When a pair made of In incorporated on the Ga sublattice and Be incorporated on the Ga sublattice (In_Ga–Be_Ga) in wurtzite gallium nitride (charge -1) is calculated with DFT-r2SCAN, the Bader charge on a single N atom at 3.5 Å from the defect centre is -1.61 e, the Bader charge on a single N atom at 3.6 Å from the defect centre is -1.61 e, the average partial charge from Bader analysis of 4 gallium atoms 4.1 Å away from the defect center is 1.60 e and the Bader charge on a single Ga atom at 4.7 Å from the defect centre is 1.60 e.

We ran r²SCAN on r²SCAN+rVV10 geometries on an N atom (bonded to N, and to N and Si of the surface) of intact adsorbed N2O on bare (0001)-oriented β-Si3N4 surface (coverage 0.67 per nm²) (remark: the surface is metastable, as it has a lower form; less sure, as electrons probably drifted into a level that the hole pulls down) and found that its Bader charge of N with the core hole (hole charge included) is -0.57 e and its adsorbate's uptake of Bader electrons in response to core ionisation (overstates the charge transfer) is 0.76.